r2SCAN+U gives MgCr7S12O48 (space group P1, #1) a normalized volume derivative of the magnetic moment, (V/M)(dM/dV) of 0.01 and an incompressibility K of 58.5 GPa.
r2SCAN gives Al6Mn6Hf (space group Imm2, #44) a normalized volume derivative of the magnetic moment, (V/M)(dM/dV) of 1.19 and an incompressibility K of 101 GPa.
r2SCAN predicts that AlZn3Sc3 (space group Imm2, #44) has a normalized volume derivative of the magnetic moment, (V/M)(dM/dV) of -0.27 and an incompressibility K of 79.1 GPa.
r2SCAN gives hexagonal NiFeGe a normalized volume derivative of the magnetic moment, (V/M)(dM/dV) of 0.66 and an incompressibility K of 169 GPa.